## YSc3Cu2 (Pmc21)
r2SCAN meta-GGA results
mean Bader atomic volume of yttrium: 19.1 Å^3
mean Bader atomic volume of scandium: 15.4 Å^3
mean Bader atomic volume of copper: 31.6 Å^3

## NbFe4Sn (F-43m)
r2SCAN meta-GGA results
mean Bader atomic volume of niobium: 15.2 Å^3
mean Bader atomic volume of iron: 12.6 Å^3
mean Bader atomic volume of tin: 19.0 Å^3

## YCeBa2O6 (P2_1/c, No. 14)
r2SCAN meta-GGA results
mean Bader atomic volume of barium: 24.1 Å^3
mean Bader atomic volume of cerium: 15.1 Å^3
mean Bader atomic volume of yttrium: 12.2 Å^3
mean Bader atomic volume of oxygen: 15.4 Å^3

## Zn3Ni8La3 (Immm, No. 71)
r2SCAN meta-GGA results
mean Bader atomic volume of lanthanum: 22.0 Å^3
mean Bader atomic volume of nickel: 15.1 Å^3
mean Bader atomic volume of zinc: 15.2 Å^3

## ErHCl (R-3m, No. 166)
r2SCAN+rVV10 results
mean Bader atomic volume of erbium: 16.0 Å^3
mean Bader atomic volume of hydrogen: 8.4 Å^3
mean Bader atomic volume of chlorine: 28.2 Å^3

## C20H20O6 (P-1, No. 2)
r2SCAN+rVV10 results
mean Bader atomic volume of carbon: 9.2 Å^3
mean Bader atomic volume of hydrogen: 5.8 Å^3
mean Bader atomic volume of oxygen: 16.1 Å^3

## C6H6BrNO2 (P2_1/c, No. 14)
r2SCAN+rVV10 results
mean Bader atomic volume of carbon: 9.3 Å^3
mean Bader atomic volume of hydrogen: 4.4 Å^3
mean Bader atomic volume of oxygen: 16.6 Å^3
mean Bader atomic volume of nitrogen: 13.7 Å^3
mean Bader atomic volume of bromine: 40.7 Å^3

## NaBiMnF6 (P-31c)
r2SCAN+U results
mean Bader atomic volume of sodium: 7.8 Å^3
mean Bader atomic volume of bismuth: 17.8 Å^3
mean Bader atomic volume of manganese: 9.9 Å^3
mean Bader atomic volume of fluorine: 16.2 Å^3

## NbHf5 (P-62m, No. 189)
r2SCAN meta-GGA results
mean Bader atomic volume of hafnium: 20.8 Å^3
mean Bader atomic volume of niobium: 26.0 Å^3

## Ni2Sc6As (Immm, No. 71)
r2SCAN meta-GGA results
mean Bader atomic volume of scandium: 15.2 Å^3
mean Bader atomic volume of nickel: 25.6 Å^3
mean Bader atomic volume of arsenic: 34.2 Å^3

## thiospinel Co2CuS4
r2SCAN meta-GGA results
mean Bader atomic volume of copper: 13.1 Å^3
mean Bader atomic volume of cobalt: 9.0 Å^3
mean Bader atomic volume of sulfur: 18.4 Å^3

## SnPdMg3 (Pmma, No. 51)
r2SCAN meta-GGA results
mean Bader atomic volume of magnesium: 7.6 Å^3
mean Bader atomic volume of palladium: 38.2 Å^3
mean Bader atomic volume of tin: 42.0 Å^3